Simulation summary

AlNbO4 in P2, monoclinic, F replacing O (site 4 of 6), substitution level 1/24 / DFT-PBEsol / net spin magnetization integrated over the cell: 1 μ_B